1. tungsten sulfoselenide (WSeS) in #187: DD-r²SCANH with spin-orbit coupling bandgap difference (lowest direct − fundamental, DD-r2SCANH) 0.11 eV
2. lithium metavanadate (LiVO3) in #14: DD-r²SCANH bandgap difference (lowest direct − fundamental, DD-r2SCANH) 0.01 eV
3. GeSi in P63mc: DD-r²SCANH with spin-orbit coupling bandgap difference (lowest direct − fundamental, DD-r2SCANH) 0.24 eV
4. NbAlLaKO6 in #216: DD-r²SCANH with spin-orbit coupling bandgap difference (lowest direct − fundamental, DD-r2SCANH) 0.00 eV
5. anatase hafnium oxide in #141: DD-r²SCANH with spin-orbit coupling bandgap difference (lowest direct − fundamental, DD-r2SCANH) 0.23 eV
6. scandium oxide (Sc2O3) in #167: DD-r²SCANH bandgap difference (lowest direct − fundamental, DD-r2SCANH) 0.16 eV
7. B2AsP in #122: DD-r²SCANH with spin-orbit coupling bandgap difference (lowest direct − fundamental, DD-r2SCANH) 0.21 eV
8. ZnMgO2 in #115: DD-r²SCANH with spin-orbit coupling bandgap difference (lowest direct − fundamental, DD-r2SCANH) 0.00 eV
9. Zr2TiGeO8 in I-4: DD-r²SCANH with spin-orbit coupling bandgap difference (lowest direct − fundamental, DD-r2SCANH) 0.30 eV
10. MgP2 in #33: DD-r²SCANH bandgap difference (lowest direct − fundamental, DD-r2SCANH) 0.26 eV
11. beta-aluminum fluoride: DD-r²SCANH bandgap difference (lowest direct − fundamental, DD-r2SCANH) 0.00 eV
12. LaB3O6 in P21/c: DD-r²SCANH with spin-orbit coupling bandgap difference (lowest direct − fundamental, DD-r2SCANH) 0.00 eV